Calculated properties

Task: estimate the r2SCAN+rVV10 result for YbBr2 (space group Pbcn).
Answer: ΔE_f -2.2 eV/atom